Q: What does DFT-r2SCAN give for MgF2 (space group P42/mnm) (rutile-type structure, in tension along [100], other stresses relaxed)?
A: The length of the most stretched Mg–F bond at 27.5% tensile strain is 2.292 Å, the length of the most stretched Mg–F bond at 30% tensile strain is 2.341 Å and the length of the most stretched Mg–F bond at 32.5% tensile strain is 2.392 Å.